Calculated properties

With r²SCAN+rVV10, we obtain for CsSrInBr6 (P312, No. 149) an E_above_hull of 74 meV/atom, a cohesive energy of 3.26 eV atom⁻¹ and a D_calc of 3.64 g/cc.